Ni6InSnBiSb (space group Pmm2); DFT (PBE) (remark: doubtful: it includes the strain energy of another functional's geometry); enthalpy of mixing ΔH_mix from the Pmm2 end members Ni6In2BiSb and Ni6Sn2BiSb: -3.897 meV/atom